We ran rigid-ion Morse (force field) on BaSr2ZnSi2O8 in P-3m1 and found that its atomic volume is 13.5 Å3/atom.